[transition-state theory on optB88-vdW//r2SCAN+rVV10] amorphous Ta₂O₅ with 4.7 OH/nm², reaction [C6H6N]* + MoCl5 → Cl* + [C6H6N]MoCl4 at a full inhibitor layer of aniline (bound by aniline + OH* → C6H6N* + H2O; 3.9 per nm²), less one molecule per cell,, A = 1.27 nm², P = 10 Pa (remark: not checked against measurements; an unconfirmed saddle; one patch of a glass that a learned potential made; the adsorbed precursor is ionized, so this holds only at about one per cell; the slab has a lower form; with estimated vibrations): Arrhenius E_a of the reaction from the adsorbed state at 400 °C = 0.59 eV, common logarithm of the forward reaction rate coefficient (per second, from the adsorbed state) at 400 °C = 7.6
[transition-state theory on HSE06-D3(BJ)//r2SCAN+rVV10] amorphous Si₃N₄, surface groups: 4.3 NH₂/nm² + 4.3 NH/nm², reaction N-H* + Ru(EtCp)2 → N-Ru(EtCp)* + EtCpH (Ru(EtCp)2 = bis(ethylcyclopentadienyl)ruthenium) at a full inhibitor layer of acetic acid (bound by AcOH + NH2* → C2H3O2* + NH3; 4.3 per nm²), A = 1.16 nm², P = 10 Pa (remark: not checked against measurements; a spectator ligand has slipped on or left its metal; its edge-sharing tetrahedra may be unusually reactive; one patch of a glass that a learned potential made; the slab has a lower form; with estimated vibrations): Arrhenius E_a of the reaction from the adsorbed state at 250 °C = 3.21 eV, common logarithm of the forward reaction rate coefficient (per second, from the adsorbed state) at 250 °C = -18.0, decadic logarithm of the reverse reaction rate constant, k in s⁻¹, at 250 °C = 5.9, log10 of the probability of reaction per gas-surface collision at 250 °C = -29.6